Calculated properties

ordered CuGa₀.₅In₀.₅O₂ [#164] was studied in GW (G0W0@PBE), where its calculated bandgap energy equals 1.59 eV.
BaAlGaO₃Cl₂ [#190] was studied in AM05, where its calculated bandgap energy equals 3.20 eV.
ordered SnS₀.₅Te₀.₅ [#6] was studied in PBE, where its calculated bandgap energy equals 0.00 eV.
NbMo [#74] was studied in PBE, where its calculated bandgap energy equals 0.00 eV.